First-principles data

monoclinic BaMgSiS4 (P2_1/m, #11), neutral point defect S_i, 28-atom host supercell, chemical potentials taken from the elemental phases by r²SCAN+SOC → defect formation energy 0.4 eV